Computed values

| Compound | Space group | Case | Theory | Calculated E_g [eV] |
|---|---|---|---|---|
| LaGaSe2 | Pmc2_1 | - | DFT-HSE06 | 0.96 |
| CoNi2Cu2Al5 | P4mm | (110) surface, 6.1 Å film | DFT-HSE06 | 0.00 |
| NiAs-type NiPo | - | - | HSE12s | 0.00 |
| RuRhAlSi | F-43m | (110) surface plane, 6.2 Å film | r²SCAN+D3(BJ) | 0.00 |
| InAu3Sn | Pmmn | (100) surface plane, 11.1 Å film | GAM | 0.00 |
| LiBaInCl6 | P312 | (11-20) surface plane, 13.1 Å film | DFT-PBEsol | 2.99 |
| FeAuSb4 | P2_1/c | (010) surface plane, 12.8 Å film | MS0 | 0.00 |
| Ag2In | - | (001) film, about 12 Å thick ({0001} on the underlying hexagonal axes), with Sn for the outermost In | DFT-r2SCAN | 0.00 |
| Pd5Ag2 | C2/c | (001) surface plane, 10.7 Å film | DFT-PBEsol | 0.00 |
| HfSnGe2O8 | Cmmm | (010) surface, 9.9 Å film | HISS+SOC | 4.19 |
| dittmarite-type KH2NiPO5 | - | (100) surface plane, 5.5 Å film | HISS | 5.40 |
| PdAg2 | I4/mmm | - | DFT (LDA) | 0.00 |